Calculated properties

Within DFT (r2SCAN), Hf6MnVN2 (space group Amm2, No. 38) is found to have an average distance between V and its 8 nearest neighbours of 2.846 angstrom.